With optB86b-vdW, we obtain for Cu substituting for Mo in D019 MoCo3 [P63/mmc] (16.7% Cu) a DOS within ~0.4 eV of EF of 1.111 states/eV per atom, an electron spin polarization in an energy window around EF of -16.03 %, a net spin magnetic moment per cell of 9.588 Bohr magnetons and a largest on-site spin moment of 0.784 Bohr magnetons.

Calculations on the neutral V_N defect (next to 3 Ti and 3 Zr) in rhombohedral HfZrTi2N4 [R-3m] (cell size N_atoms = 32) with DFT-HSE06 yield a DOS within ~0.4 eV of EF of 0.323 states/eV per atom.

Calculations on the neutral Vac_Ta defect (site 1 of 4) in trigonal VTa4NbC6 [P3m1] (cell size N_atoms = 48) with DFT-r2SCAN yield a DOS within ~0.4 eV of EF of 0.328 states/eV per atom.

With SOGGA, we obtain for Lu substituting for Sc in ScZrSnC [P-3m1] (1 in 8) a DOS within ~0.4 eV of EF of 0.386 states/eV per atom.

With rev-vdW-DF2, we obtain for the Pb_Au defect in A15 Ti3Au (substituted fraction x = 1/8) a DOS within ~0.4 eV of EF of 1.067 states/eV per atom.

With DFT-PBEsol, we obtain for Mg substituting for Zn in Co3ZnC [R-3m] (1 in 7) a DOS within ~0.4 eV of EF of 0.968 states/eV per atom, an electron spin polarization in an energy window around EF of -27.99 %, a net spin magnetic moment per cell of 7.092 Bohr magnetons and a largest on-site spin moment of 0.377 Bohr magnetons.

Calculations on Bi substituting for Te (site 3 of 4) in TiMo3Te8 [Pmm2] (1 in 16) with MVS yield a DOS within ~0.4 eV of EF of 0.361 states/eV per atom.

With DFT-r2SCAN, we obtain for the Mn_Cu defect in triclinic Pt4Cu2Al9 [P-1] (substituted fraction x = 1/4) a DOS within ~0.4 eV of EF of 0.238 states/eV per atom.

Calculations on the Cd_Ag defect in monoclinic Ca2Pd2Ag [C2/m] (substituted fraction x = 1/6) with DFT-PBEsol (remark: doubtful: it relaxed to a cell whose proportions differ from the given one's by over 8%) yield a DOS within ~0.4 eV of EF of 0.367 states/eV per atom.

Calculations on the neutral V_Te defect (6-fold site) in rhombohedral BiSb2Te4 [R-3m] (cell size N_atoms = 28) with DFT-r2SCAN yield a DOS within ~0.4 eV of EF of 0.174 states/eV per atom.

With DFT-PBEsol, we obtain for the neutral O_i defect in cubic Li3Tl [Fm-3m] (cell size N_atoms = 32) a DOS within ~0.4 eV of EF of 0.357 states/eV per atom.

Calculations on the Sb_Sn defect (11-fold site) in tetragonal LaRhSn5 [P4/mmm] (substituted fraction x = 1/20) with rev-vdW-DF2 (remark: doubtful: the cells may differ in a second way, such as a distortion that only some of them made, so their differences needn't come from the stated change) yield a DOS within ~0.4 eV of EF of 0.451 states/eV per atom.